DFT results

Q: What does HSE06 give for Si7C (Pmm2)?
A: The calculated band gap is 0.21 eV.

Q: What does HSE06 give for Zn6Se5Te (P3m1)?
A: The calculated band gap is 1.48 eV.

Task: estimate the SCAN0 result for Zn3MgSSe3 (Pmm2).
Answer: calculated band gap 3.76 eV

Task: estimate the rVV10 result for InS (indium monosulfide) (R-3m) (+3% shear strain between [11-20] and [0001]).
Answer: calculated band gap 0.32 eV
As measured, unstrained InS (orthorhombic, Pnnm) has a band gap of 2.07 eV (4.2 K).